Calculated properties

O$_6$Pt$_2$Sn, sheet by sX-LDA -> electron affinity 5.7 eV
monoclinic MnS$_4$Ti (P2/m, no. 10), sheet, 2-layer stack by rVV10 -> magnetization M 0.5 μB per atom